{"compound": "Ti6ZnGa", "space_group": "Pm-3", "method": "DFT-r2SCAN", "lattice parameter a [Å]": 5.043}
{"compound": "Pd2GeO6", "system": "As substituting for O (next to 2 Ge and 1 Pd) in a sheet, substitution level 1/30", "method": "DFT-HSE06", "lattice parameter a [Å]": 2.998, "lattice parameter b [Å]": 15.49, "thickness t measured between outermost atomic centres [Å]": 2.862, "mean distance between the dopant and its 3 nearest neighbours [Å]": 2.475, "areal strain based on area per atom [%]": 1.636}